Calculated properties

compound; space group; system; method; softest optical mode frequency at q = 0 (negative if unstable) [1/cm]
manganese germanide MnGe; P213; at a pressure of 15 GPa; r²SCAN; 143.4
titanium silver antimonide Ti6AgSb2; P-62m; -; PET-OMAD-S (machine-learned potential); 99.99
Ba-Mg-In compound Ba2MgIn3; Cm; ε_biax = -0.75% in the (001) plane; PBEsol; 57.67
lithium lanthanum antimonide Li3LaSb2; P-3m1; -; PBEsol; 86.65